Simulation summary

| Formula | Space group | System | Functional | Result | measured |
|---|---|---|---|---|---|
| (001) nickel tungstate surface | P2/c, No. 13 | 4.9 Å film | DFT (r2SCAN) | magnetization M 0.33 Bohr magnetons per atom | - |
| CsCl-type cesium iodide | - | neutral $\mathrm{v_{I}}$ center, 32-atom cell | DFT-PBE | average outward displacement of the defect's nearest neighbors 0.012 Å; largest displacement of a host atom 0.033 Å | - |
| Ni | Fm-3m | (001) surface, 10.4 Å film | EAM (force field) | specific surface energy 1.88 J/m² | Ni (Fm-3m): mean surface energy 2.28 J/m² |
| AuInSe$_2$ | R3m, No. 160 | 2D sheet, 1 layer | PBE+D3(BJ) | formation energy per atom -0.12 eV atom⁻¹ | - |
| Sb2SSeI2 | Pmn21 | neutral H interstitial, 24-atom cell, from the pure elements | PBE+D3(BJ) | defect formation enthalpy ΔH$_f$ 1.16 eV | - |
| rhombohedral aluminum carbide | R$\bar{3}$m, No. 166 | $\mathrm{N_{C}}$ center (4-fold site), under -1.5% of biaxial strain in the (0001) plane, 1 in 12 | DFT-PBEsol | cell parameter a 3.289 Å; lattice parameter c 25.03 Å; mean dopant–neighbour distance over the 4 closest atoms 1.912 Å; atomic volume change ΔΩ/Ω$_0$ -0.279 % | - |
| (100) Ru$_4$Cu$_3$Al$_3$ surface | C2/m, No. 12 | 21.8 Å film | DFT (r2SCAN) | workfunction 4.03 eV | - |
| (11$\bar{2}$0) MgZn$_3$O$_4$ surface | R3m, No. 160 | 8.1 Å film | DFT (LDA) | E$_{vac}$ − E$_{VBM}$ 6.07 eV | - |
| (10$\bar{1}$0) cinnabar-type mercury selenide surface | - | 13.5 Å film | r2SCAN+rVV10 | E$_{vac}$ − E$_{VBM}$ 6.05 eV | HgSe (F-43m): ionisation energy 5.8 eV (photoelectric threshold) |
| (111) magnesium phosphide surface | Pn$\bar{3}$m, No. 224 | 7.0 Å film | PBE0@PBE | theoretical minimum direct band gap 2.792 eV | bulk Mg3P2 (Ia-3): band gap 1.6 eV (approximate value) |
| InAl$_3$AsPSb$_2$ | Pmm2, No. 25 | neutral $\mathrm{In_{P}}$ center, 32-atom cell | DFT (r2SCAN) | average outward displacement of the defect's nearest neighbors 0.203 Å; largest displacement of a host atom 0.340 Å | - |
| ZrTiO4 | Pmn21 | - | PET-MAD-S 1.6+D3(BJ) (machine-learned potential) | cell volume per atom 11.5 Å3/atom | - |